RPA@r2SCAN gives Al2B2AsP3 [Pm] an energy of mixing ΔE_mix (reference states: AlBP2 and AlBAs2, both in space group Pmn21) of -20.59 meV/atom.